Calculated properties

* hafnium zirconium oxide Hf3ZrO8 in Amm2, orthorhombic, (001) plane strained biaxially by -0.75%: GGA-PBE calculated E_gap 4.45 eV
* Pb2TiSnO6 in Pmm2: r²SCAN average electron effective mass 0.66 m₀
* YLuAl2O6 in P-3m1, -0.8% biaxial strain in the (0001) plane: MACE-MPA-0+D3(BJ) (machine-learned potential) volume per atom 11.4 Å3/atom
* Pt-Cu-Al compound PtCuAl2 in P2/m, monoclinic, (001) plane strained biaxially by -3%: GGA-PBEsol a-axis lattice constant 4.286 angstrom, unit cell dimension b 2.746 angstrom, c-axis lattice parameter 4.905 angstrom, mass per unit volume 9.557 g cm⁻³, nearest-neighbor distance averaged over all atoms 2.545 angstrom, shortest Pt–neighbor distance in the first coordination shell 2.545 angstrom